First-principles data

BaLaMnSe4 (Cmcm); r2SCAN+rVV10; nearest neighbours (Mn–Se): 2.43 Å; nearest neighbours (La–Se): 2.97 Å; nearest neighbours (Ba–Se): 3.09 Å
monoclinic K2SrCu2Cl6 (C2/m); r2SCAN + SOC; valence spin splitting: 0.00 meV; valence spin splitting coefficient α: 0.00 eV Å; conduction spin splitting: 0.00 meV; conduction spin splitting coefficient α: 0.00 eV Å
triclinic Ca2CoIrO6 (P-1); r2SCAN+U; magnetic moment: 0.00 μB/atom
tetragonal NbV5Sn2 (P-4m2); DFT (r2SCAN); states at the Fermi level per eV per atom of its element (Nb 4d): 0.89; states at the Fermi level per eV per atom of its element (V 3d): 0.92; states at the Fermi level per eV per atom of its element (Sn 5s): 0.015; states at the Fermi level per eV per atom of its element (Sn 5p): 0.16
trigonal K2GeS6O21 (P-3); DFT (r2SCAN); volume: 14.5 Å³/atom
hexagonal HoCuPb (P6_3mc); DFT (r2SCAN) (remark: metallic, and in good metals electrons carry most of the heat); bulk over shear modulus: 1.52; longitudinal sound speed: 3.69 km/s; transverse sound speed: 2.18 km/s; mean sound speed: 2.42 km/s; Debye temperature: 257 K; minimum lattice thermal conductivity: 0.57 W/(m K)
monoclinic Ca3PbTi4O12 (Pm); DFT (r2SCAN); electrons per atom (filled shells, Pb 6s): 1.9; band centre from the valence band top (filled shells, Pb 6s): -5.14 eV; electrons per atom (filled shells, Pb 6p): 0.9; band centre from the valence band top (filled shells, Pb 6p): -3.72 eV; electrons per atom (filled shells, Ti 3d): 2.0; band centre from the valence band top (filled shells, Ti 3d): -3.76 eV
Ba2AuIn (P4/mmm); DFT (r2SCAN); states at the Fermi level: 0.54 per eV per atom
YPd2Ga (R-3m); DFT (r2SCAN); field gradient Vzz (Ga): 10.4 ×10²¹ V/m²; field gradient's asymmetry (Ga): 0.00; quadrupole coupling size (Ga): 42.8 MHz; highest NQR line (Ga): 21.4 MHz
orthorhombic NdPd2Ge (Pnma); DFT (r2SCAN); electrons per atom (filled shells, Nd 5d): 2.1; band centre from the Fermi level (filled shells, Nd 5d): -2.77 eV; electrons per atom (filled shells, Pd 4d): 9.3; band centre from the Fermi level (filled shells, Pd 4d): -3.44 eV; electrons per atom (filled shells, Ge 4s): 1.4; band centre from the Fermi level (filled shells, Ge 4s): -9.28 eV
hexagonal Au2InGa2 (P6_3/mmc); DFT (r2SCAN); shear modulus: 23.1 GPa; Young's modulus: 63.9 GPa; Poisson ratio: 0.38; density: 10.7 g/cm³; hydrostatic bulk modulus: 89.9 GPa; universal anisotropy index: 1.3
tetragonal Sr3Mn2O5Cl2 (I4/mmm); r2SCAN+U; formation energy: -2.67 eV/atom
orthorhombic MoRh5Pt6 (Immm); DFT (r2SCAN); states at the Fermi level: 1.18 per eV per atom
orthorhombic Sr4Ca3Sn3N2 (Cmmm); DFT (r2SCAN); wavelength (dip in reflectance): 400 nm; reflectance (dip in reflectance): 36 %
monoclinic Ag2NiCr2Se6 (C2/m); DFT (r2SCAN); field gradient Vzz (Cr): 1.56 ×10²¹ V/m²; field gradient's asymmetry (Cr): 0.08; quadrupole coupling size (Cr): 5.67 MHz; highest NQR line (Cr): 2.84 MHz
triclinic ScZr3Nb (P-1); DFT (r2SCAN); colour CIELAB (L*): 81; colour CIELAB (a*): 1; colour CIELAB (b*): -1; colour CIELAB (C*): 1